Simulation summary

Within optB88-vdW, a neutral Se-on-W antisite (site 3 of 4) in W4S5Se3 (P3m1) (36-atom cell, from the pure elements) (remark: doubtful: it includes the strain energy of another functional's geometry) is found to have a formation energy E_f of 5.44 eV. Within LAK, the (110) surface of half-Heusler TiCoSb (F-43m) (12.5 Å film) is found to have a valence band maximum below the vacuum level of 4.41 eV. Cu₂CoSnS₄ (I-42m, tetragonal) was studied in r2SCAN+rVV10, where its largest single-site spin moment (m_max) equals 2.247 μB. Within PBEsol, the (11-20) face of ordered Mg₀.₅Zn₀.₅O (R-3m, rhombohedral) (6.0 Å film) is found to have a valence band maximum below the vacuum level of 4.91 eV. Within PET-OMAD-S (machine-learned potential), TiTaGe₂Si₂ (F222, orthorhombic) is found to have a V/N of 14.9 Å3/atom. Within PBEsol, the (11-20) face of delta-WN (P-6m2, hexagonal) (8.5 Å film) is found to have a WF of 4.56 eV. When WN (phase not stated) is measured, the work function is 5 eV. The (100) face of Sn₃Se₂Te (Immm, orthorhombic) (6.5 Å film) was studied in r²SCAN, where its surface energy σ equals 0.44 J m-2. Ga substituting for Si (site 3 of 4) in SnSi4C5 (P3m1) (1 in 12) was studied in r²SCAN (remark: doubtful: it includes the strain energy of another functional's geometry), where its substitution energy E_sub equals 2.05 eV. ordered Sn₀.₂₅Ge₀.₂₅Si₀.₅O₂ (P1, triclinic) was studied in r²SCAN (remark: doubtful: it includes the strain energy of another functional's geometry), where its SnSiO₄–GeSiO₄ mixing energy (C2 endmembers as reference) equals -6.461 meV per atom. A sheet of Zr₂TiS₃Se₃ (R3, rhombohedral) (1 layer) was studied in PBE+D3(BJ), where its valence band maximum below the vacuum level equals 5.57 eV. Within r²SCAN, a substitutional Sc impurity at the Ti site (Sc_Ti) in B27-TiB (1 in 16) is found to have an average DOS within approximately ±0.4 eV of the Fermi level of 0.502 states/eV per atom. Within r²SCAN, Mn₂FeCo₃P₃ (Amm2, orthorhombic) is found to have a largest single-site spin moment (m_max) of 3.128 μB.